DFT results

Formula, Symmetry, Case, Method, Remark, Result
C16 NiZr2, "I4/mcm, No. 140", -, DFT-HSE06, -, density of states within about 0.2 eV of the Fermi level 0.631 states/eV per atom
GeSi8C, R3m, -, r2SCAN+rVV10, -, density of states within about 0.2 eV of the Fermi level 0.048 states/eV per atom
cubic Nb6GePt, "Pm-3, No. 200", -, DFT-PBEsol, "doubtful: the average over energy may be far from the value at the Fermi level itself, and can even change the other way", density of states within about 0.2 eV of the Fermi level 1.496 states/eV per atom
hexagonal titanium aluminum nitride Ti2AlN, "P6_3/mmc, No. 194", -, r2SCAN-L, -, density of states within about 0.2 eV of the Fermi level 0.468 states/eV per atom
Cr3Si-type RhNb3, -, +0.5% uniaxial strain along [110], DFT-PBEsol, -, "density of states within about 0.2 eV of the Fermi level 0.789 states/eV per atom; energy relative to the unstrained cell 0.270 meV/atom; uniaxial stress, positive in tension 1.045 GPa"
tetragonal intermetallic AuPt2Sn, "P4/mmm, No. 123", -, DFT (LDA), -, density of states within about 0.2 eV of the Fermi level 0.496 states/eV per atom; mean Fermi velocity 5.132 10⁵ m/s
cubic intermetallic Mn3Cu, "Pm-3m, No. 221", -, rMS-RPBEl, "doubtful: the run may have ended in a false, metastable or unconverged electronic or spin state", density of states within about 0.2 eV of the Fermi level 1.110 states/eV per atom; mean Fermi velocity 2.808 10⁵ m/s; spin polarisation near the Fermi level 43.17 %; largest spin moment on one atom 0.746 μB
tetragonal intermetallic Ir2PdGa3, "P4/mmm, No. 123", +3% shear strain between [100] and [001], DFT-PBEsol, -, density of states within about 0.2 eV of the Fermi level 0.243 states/eV per atom; energy relative to the unstrained cell 1.842 meV/atom; shear stress 1.574 GPa